formula  space group  system  theory  remark  result
C<sub>22</sub>H<sub>18</sub>O<sub>2</sub>  #2  P = 2 GPa  SG4  doubtful  electron band mass 4.83 m₀
Pb2ZrTiO6  P4mm  -  r2SCAN  -  formation energy per atom -2.68 eV/atom
ZrLaNO<sub>2</sub>  #24  -  r2SCAN  -  unit cell dimension a 5.882 Å; length of lattice vector b 5.892 Å; length of lattice vector c 8.179 Å; mass density 6.471 g/cm3; average nearest-neighbor distance ⟨d<sub>NN</sub>⟩ 2.188 Å; shortest bond length from O to its first coordination sphere 2.146 Å
Cu3GaTe4  I-42m  -  MS1  -  electronic density of states near the Fermi level (within about 0.2 eV) 0.594 states/eV per atom
Bi<sub>5</sub>Y<sub>6</sub>S  #12  -  PET-MAD-S 1.6 (machine-learned potential)  -  formation energy per atom -1.31 eV/atom
Hg<sub>3</sub>Cd<sub>3</sub>Se<sub>2</sub>Te<sub>4</sub>  #8  -  MACE-MPA-0 (machine-learned potential)  -  frequency of the lowest Γ-point optical mode (negative values denote imaginary frequencies) 23.02 1/cm
ordered Mg<sub>0.5</sub>Cd<sub>0.5</sub>Te<sub>0.25</sub>Se<sub>0.75</sub>  #6  -  r2SCAN  -  harmonic mean of the directional hole effective masses 0.396 m₀; energy relative to the ordered C2 structure 1.070 meV/atom
NbSr<sub>3</sub>N<sub>3</sub>  #63  -  vdW-DF-cx  -  electron band mass 0.74 m₀
PtU<sub>2</sub>C<sub>2</sub>  #139  -  LDA  -  cell volume per atom 14.7 Å³ per atom
CuAgCo<sub>5</sub>  #107  -  PBEsol  -  cell volume per atom 11.5 Å³ per atom
carbon dioxide-III  -  P = 4 GPa  BEEF-vdW  -  theoretical minimum direct band gap 7.485 eV
CdIn2SiO6  R3  +1.5% uniaxial strain along [0001]  evGW0@r2SCAN  -  theoretical electronic band gap 2.89 eV